* rock-salt lead selenide (No. 225): HSE06 hybrid DFT calculated minimum direct energy gap 0.78 eV, calculated electronic band gap E_g with SOC included 0.21 eV, crystallographic density D_x 8.09 g/cc, energy relative to competing phases -337 meV/atom [measured: smallest direct gap 0.29 eV (rocksalt, 300 K, direct), band gap 0.27 eV (halite), density 8.269 g/cm³ (clausthalite, X-ray)]
* TlY(BO3)2 (No. 148): HSE06 hybrid DFT calculated minimum direct energy gap 4.72 eV, calculated electronic band gap E_g with SOC included 4.04 eV, crystallographic density D_x 5.86 g/cc, energy relative to competing phases 15 meV/atom
* K2PtCl6-type rubidium hexachlorozirconate: r2SCAN+rVV10 shear modulus 10 GPa, modulus of elasticity 24 GPa
* HfO2 (P42/nmc): the study of doping limits (r2SCAN, against HSE06's band edges) lowest Fermi level attainable by p-type doping, referenced to the VBM 1.92 eV
* Cu2ZnSiTeSe3 (No. 8), (001) surface: r2SCAN meta-GGA surface energy σ 0.37 J m⁻²
* cubic molybdenum hexafluoride (No. 229): HSE06+D3 calculated minimum direct energy gap 6.36 eV, crystallographic density D_x 2.71 g/cc, energy relative to competing phases 24 meV/atom [measured: density 2.88 g/cm³ (cubic, 278 K)]
* hafnium arsenide (HfAs) (No. 225): r2SCAN meta-GGA net magnetic moment μ 0.00 Bohr magnetons per atom
* ZrGe (Cmcm), (101) surface: r2SCAN meta-GGA workfunction 4.13 eV
* Ag2HgGeTeSe3 (No. 8): r2SCAN+rVV10 E_f -0.18 eV per atom
* Zn16Ti7GeO32 (No. 12): r2SCANh cell volume per atom 10.7 Å³/atom
* mercury aluminum oxide (HgAl2O4) (No. 227): r2SCAN meta-GGA crystallographic density D_x 7.00 g/cc, energy relative to competing phases 104 meV/atom, cohesive energy 5.08 eV per atom
* barium iron tin oxide (Ba3Fe10SnO20) (No. 12), (100) surface: r2SCAN+U cation-site CO adsorption energy -0.29 eV
* Zr4IrCu intermetallic (No. 97), (312) surface: r2SCAN meta-GGA surface energy σ 1.86 J m⁻²
* wolframite-type MnMoO4 (P2/c), elements: metals: r2SCAN+U minimum site-exchange energy of two unlike atoms 2.39 eV
* magnesium zinc sulfide (MgZnS2) (No. 33): HSE06 hybrid DFT calculated bandgap 4.08 eV
* KCdGeAs2 (No. 2), (110) surface: r2SCAN meta-GGA surface energy σ 0.32 J m⁻²
* sodium cadmium tin sulfide (Na2CdSnS4) (No. 31), (010) surface: r2SCAN meta-GGA ionization potential (IP) 5.36 eV
* LN-type zinc metastannate, H at an interstitial site (H_i): r2SCAN, against HSE06's band edges defect formation energy of the +1 hydrogen interstitial at the valence band edge with respect to gaseous H2 -1.92 eV
* Sc4IrIn3 intermetallic (No. 123): DFT (PBEsol) bulk modulus B 86 GPa
* sodium copper niobium sulfide (NaCu2NbS4) (No. 40): r2SCAN meta-GGA vertical energy gap from the conduction band edge to the next band up 0.41 eV, minimum VB1–VB2 splitting over states near the VBM 0.00 eV, effective hole mass m_h* along the direction of smallest mass 0.86 m_e, highest hole effective mass in any crystal direction 8.14 m_e, absolute VBM offset between spin channels 0.00 eV, splitting between the top two valence bands at the VBM 0.49 eV
* YNi3Sn2 intermetallic (No. 191): r2SCAN meta-GGA crystallographic density D_x 8.04 g/cc, energy relative to competing phases 123 meV/atom, cohesive energy 4.40 eV per atom, D(E_F) 0.74 per eV per atom
* strontium cerium tantalum oxide (Sr2CeTaO6) (No. 12): r2SCAN+rVV10 (remark: the magnetic order is undecided) net magnetic moment μ 0.10 Bohr magnetons per atom
* chalcopyrite MgGeSb2, (001) surface: r2SCAN+rVV10 (remark: may be polar) surface energy σ 0.75 J m⁻²
* V3Co20B6 (Fm-3m): r2SCAN meta-GGA bulk modulus B 240 GPa